Simulation summary

Calculations on orthorhombic Y₃Au₂Al₇ (space group No. 65) with r2SCAN meta-GGA yield a DOS at EF with SOC of 0.44 per eV per atom.